At the r2SCAN meta-GGA level, Ba5OSe4 [#71] shows a volumetric mass density of 5.052 g/cm3, an average distance from each atom to its closest neighbor of 3.143 Å, a cell parameter a of 4.479 Å, a length of lattice vector b of 6.531 Å, a unit-cell parameter c of 22.89 Å and an average of the 6 shortest interatomic distances from the O site of 3.042 Å.

At the r2SCAN meta-GGA level, Sn2Pb2SSe2Te [#25] shows a volumetric mass density of 6.718 g/cm3, an average distance from each atom to its closest neighbor of 2.911 Å, a cell parameter a of 4.284 Å, a length of lattice vector b of 6.177 Å, a unit-cell parameter c of 9.054 Å and an average distance from Pb to its 6 nearest neighbors of 3.112 Å.

At the r2SCAN meta-GGA level, AlScZr2 [#25] shows a volumetric mass density of 4.944 g/cm3, an average distance from each atom to its closest neighbor of 3.041 Å, a cell parameter a of 3.185 Å, a length of lattice vector b of 4.116 Å, a unit-cell parameter c of 6.518 Å and an average of the 12 shortest interatomic distances from the Al site of 3.092 Å.

According to r2SCAN meta-GGA, Pt2Mo-type MoNi2 [Immm] has a volumetric mass density of 9.828 g/cm3, an average distance from each atom to its closest neighbor of 2.524 Å, a cell parameter a of 2.592 Å, a length of lattice vector b of 3.642 Å, a unit-cell parameter c of 7.637 Å and an average of the 12 shortest interatomic distances from the Ni site of 2.569 Å.

At the r2SCAN meta-GGA level, Ga6N2P3As [P3m1] shows a volumetric mass density of 4.840 g/cm3, an average distance from each atom to its closest neighbor of 2.164 Å, a cell parameter a of 3.664 Å, a unit-cell parameter c of 18.13 Å and a first-shell ⟨d⟩ at the Ga site of 2.233 Å.

At the r2SCAN meta-GGA level, CaZn3O4 [Amm2] shows a volumetric mass density of 4.547 g/cm3, an average distance from each atom to its closest neighbor of 1.985 Å, a cell parameter a of 3.382 Å, a length of lattice vector b of 7.854 Å, a unit-cell parameter c of 8.256 Å and an average of the 4 shortest interatomic distances from the Ca site of 2.196 Å.

According to r2SCAN meta-GGA, ScW5 [#65] has a volumetric mass density of 16.27 g/cm3, an average distance from each atom to its closest neighbor of 2.726 Å, a cell parameter a of 4.487 Å, a length of lattice vector b of 9.684 Å, a unit-cell parameter c of 4.528 Å and a first-shell ⟨d⟩ at the W site of 2.902 Å.

At the r2SCAN meta-GGA level, Ta3Mo5 [#229] shows a volumetric mass density of 12.91 g/cm3, an average distance from each atom to its closest neighbor of 2.775 Å, a cell parameter a of 6.408 Å and an average of the 8 shortest interatomic distances from the Ta site of 2.775 Å.

According to r2SCAN meta-GGA, Hg4ZnS5 [I-4m2] has a volumetric mass density of 6.938 g/cm3, an average distance from each atom to its closest neighbor of 2.502 Å, a cell parameter a of 4.088 Å, a unit-cell parameter c of 29.45 Å and an average of the 4 shortest interatomic distances from the Hg site of 2.559 Å.

According to r2SCAN meta-GGA, Au2Pd2SnSb [#107] has a volumetric mass density of 12.20 g/cm3, an average distance from each atom to its closest neighbor of 2.753 Å, a cell parameter a of 4.195 Å, a unit-cell parameter c of 13.10 Å and an average of the 12 shortest interatomic distances from the Pd site of 2.884 Å.

According to r2SCAN meta-GGA, SrSc2In3 [#123] has a volumetric mass density of 5.643 g/cm3, an average distance from each atom to its closest neighbor of 3.157 Å, a cell parameter a of 3.686 Å, a unit-cell parameter c of 11.31 Å and an average of the 14 shortest interatomic distances from the Sr site of 3.609 Å.

At the r2SCAN meta-GGA level, Na4IrO4 [C2/m] shows a volumetric mass density of 4.559 g/cm3, an average distance from each atom to its closest neighbor of 2.106 Å, a cell parameter a of 8.039 Å, a length of lattice vector b of 5.828 Å, a unit-cell parameter c of 5.569 Å and a conventional unit cell angle β of 103.6 °.

According to r2SCAN meta-GGA, Hf6Se5S [P-62m] has a volumetric mass density of 11.00 g/cm3, an average distance from each atom to its closest neighbor of 2.675 Å, a cell parameter a of 5.947 Å, a unit-cell parameter c of 7.379 Å, an average distance from Se to its 6 nearest neighbors of 2.721 Å and an average distance from S to its 6 nearest neighbors of 2.648 Å.

At the HSE06 hybrid DFT level, Ba6MgZnS8 [#155] shows a volumetric mass density of 4.112 g/cm3, an average distance from each atom to its closest neighbor of 2.751 Å, a cell parameter a of 9.291 Å, a unit-cell parameter c of 18.96 Å and a first-shell ⟨d⟩ at the S site of 2.922 Å.

According to r2SCAN meta-GGA, YSi2TaSe8 [I-4m2] has a volumetric mass density of 5.261 g/cm3, an average distance from each atom to its closest neighbor of 2.360 Å, a cell parameter a of 8.788 Å, a unit-cell parameter c of 7.830 Å and a first-shell ⟨d⟩ at the Se site of 2.270 Å.

At the r2SCAN meta-GGA level, Na2AgTlBr5Cl [#1] shows a volumetric mass density of 4.569 g/cm3, an average distance from each atom to its closest neighbor of 2.764 Å, a cell parameter a of 7.172 Å, a length of lattice vector b of 7.204 Å, a unit-cell parameter c of 7.614 Å and an average distance from Cl to its 4 nearest neighbors of 2.788 Å.

At the r2SCAN meta-GGA level, Rb2Na2ZrS3Se [#1] shows a volumetric mass density of 2.500 g/cm3, an average distance from each atom to its closest neighbor of 2.702 Å, a cell parameter a of 6.810 Å, a length of lattice vector b of 6.892 Å, a unit-cell parameter c of 7.513 Å and a first-shell ⟨d⟩ at the Rb site of 3.708 Å.

According to r2SCAN meta-GGA, Sn2GaO [R3m] has a volumetric mass density of 6.401 g/cm3, an average distance from each atom to its closest neighbor of 2.583 Å, a cell parameter a of 3.318 Å, a unit-cell parameter c of 26.38 Å and an average of the 3 shortest interatomic distances from the Sn site of 2.583 Å.

At the DFT (PBEsol) level, Au2AgSn [#6] shows a volumetric mass density of 13.46 g/cm3, an average distance from each atom to its closest neighbor of 2.772 Å, a cell parameter a of 3.229 Å, a length of lattice vector b of 4.441 Å, a unit-cell parameter c of 5.549 Å and a conventional unit cell angle β of 105.9 °.

According to r2SCAN meta-GGA, Ta3Sb [#221] has a volumetric mass density of 14.96 g/cm3, an average distance from each atom to its closest neighbor of 2.966 Å, a cell parameter a of 4.194 Å and an average of the 12 shortest interatomic distances from the Ta site of 2.966 Å.

At the rVV10 level, NbV2S6 [#148] shows a volumetric mass density of 3.846 g/cm3, an average distance from each atom to its closest neighbor of 2.408 Å, a cell parameter a of 5.757 Å, a unit-cell parameter c of 17.47 Å and an average of the 6 shortest interatomic distances from the Nb site of 2.471 Å.

According to HSE06 hybrid DFT, Zn4SSeTe2 [I-42m] has a volumetric mass density of 5.189 g/cm3, an average distance from each atom to its closest neighbor of 2.468 Å, a cell parameter a of 5.866 Å, a unit-cell parameter c of 11.68 Å and an average distance from Zn to its 4 nearest neighbors of 2.539 Å.

When AgGaSe2 (chalcopyrite, I-42d) is measured, the density is 5.84 g/cm³ (X-ray). At the r2SCAN meta-GGA level, AgGaSe2 (silver selenogallate) [#31] shows a volumetric mass density of 5.522 g/cm3, an average distance from each atom to its closest neighbor of 2.421 Å, a cell parameter a of 4.092 Å, a length of lattice vector b of 8.386 Å, a unit-cell parameter c of 5.881 Å and a minimum distance from Ag to any other atom of 2.604 Å.

In experiments on Ba3GeS5 (orthorhombic, Pnma), the density is 4.329 g/cm³ (single crystal, calculated from lattice parameters, X-ray). According to r2SCAN meta-GGA, Ba3GeS5 [P-43m] has a volumetric mass density of 3.683 g/cm3, an average distance from each atom to its closest neighbor of 2.647 Å, a cell parameter a of 6.625 Å and an average distance from S to the nearest atom of 2.432 Å.